Simulation summary

Q: What does hybrid DFT (HSE06) give for GaBa2Se (#11)?
A: The calculated electronic band gap is 0.0 eV.